Compound & Symmetry & Case & measured & Functional & Result \\
\hline
beta-NaFeO2-type magnesium tin nitride & - & - & - & r2SCAN & volume per atom 13.9 A^3/atom \\
chalcopyrite BeP$_2$Sn & - & carriers: electrons & - & PBEsol, with HSE06's band energies & electron mobility μ$_e$ along the most favorable axis, from full electron–phonon matrix elements 440 cm²/(V s); ab-plane electron mobility μ$_e$ for tetragonal, trigonal or hexagonal symmetry 440 cm²/(V s); μ$_e$ ∥ c in a uniaxial crystal 55 cm²/(V s); electron weighted mobility μ$_w$ (mobility × DOS mass^(3/2)) 270 cm²/(V s); τ$_m$ (electrons) 61 fs; thermopower magnitude at an electron density of 10¹⁸ cm⁻³ from the same model 420 μV K⁻¹ \\
MgBe7O8 & P3m1 & (11-20) surface & - & r2SCAN & surface formation energy 0.93 J/m2 \\
orthorhombic Cs$_7$I$_3$O$_2$ & Cmmm & - & - & HSE06 & computed min. direct gap 1.98 eV; computed fundamental gap including spin–orbit effects 1.98 eV \\
monoclinic BiSbTe$_3$ & P2$_1$/m & - & - & r2SCAN+rVV10 & compression modulus 29 GPa \\
ZnTe & Cmcm & - & - & r2SCAN+rVV10, from the Fermi surface & mean plasma energy ħω_p 3.86 eV \\
monoclinic O$_6$TiV$_2$ & P2$_1$ & - & - & HSE06, on the structure from r2SCAN+U, of the electrons alone, at long wavelengths & index of refraction (n) 2.626; double refraction 0.051 \\
wurtzite magnesium telluride & - & - & density = 3.85 g/cm³ (wurtzite); MgTe (phase not stated): cohesive energy = 132 kcal/mol (four-coordinate structure) & r2SCAN+rVV10 & ρ$_{calc}$ 3.77 g/cc; E$_{hull}$ (compound itself excluded from the hull) -493 meV per atom; cohesive energy per atom 3.19 eV per atom \\
Hg9Po4Se5 & I-4m2 & - & - & r2SCAN+rVV10 & volume per atom 32.8 A^3/atom \\
rhombohedral Ba$_3$O$_9$Y$_4$ & R3 & - & - & PBEsol & modulus of elasticity in shear 48 GPa; Young's modulus 126 GPa \\
LiAlC & P63mc & - & - & HSE06+D3 & net magnetic moment μ 0.00 μB per atom \\
tetragonal FeGa$_2$N$_3$ & I$\bar{4}$m2 & - & - & r2SCAN & compression modulus 189 GPa \\
orthorhombic AlN$_2$Sc & Pna2$_1$ & - & - & DD-r2SCANH & DD-r2SCANH minimum direct gap minus fundamental gap 0.03 eV \\
orthorhombic silver tetrathiophosphate & Pmn2$_1$ & - & - & r2SCAN & ρ$_{calc}$ 4.66 g/cc; E$_{hull}$ (compound itself excluded from the hull) -21 meV per atom; cohesive energy per atom 3.24 eV per atom \\
orthorhombic Hf$_2$Ir$_3$TiZn$_3$(0 1 0) slab & Cmcm & - & - & r2SCAN & surface formation energy 1.82 J/m2 \\
rhombohedral In$_3$Li$_3$Ni$_4$PbZr$_4$ & R3m & - & - & HSE06 & net magnetic moment μ 0.00 μB per atom \\